DFT results

We ran ωB97M-V//r2SCAN+rVV10 on the reaction Mo(cht)(CO)3 → Mo(cht)(CO)2* + CO (Mo(cht)(CO)3 = tricarbonyl(cycloheptatriene)molybdenum) at a full inhibitor layer of aniline (bound by aniline + OH* → C6H6N* + H2O; 4.5 per nm²), less one molecule per cell, on a-Al2O3 with a surface OH coverage of 7.2 per nm² (supercell area of 1.11 nm²) (remark: not checked against measurements; from a constrained structure, not a true saddle; one patch of a glass that a learned potential made; the slab has a lower form) and found that its transition-state energy relative to the separated reactants is 3.77 eV, its transition-state energy relative to the adsorbed state is 4.55 eV and its change in transition-state energy due to the inhibitor (inhibited − uninhibited, most favorable site on each) is 3.59 eV.
When interstitial H at the I2 stacking fault on (0001) in Os (P63/mmc) is calculated with PBEsol on r2SCAN geometries (remark: not checked against measurements), the segregation energy at the lowest-energy site in the fault (negative = bound) is -0.228 eV.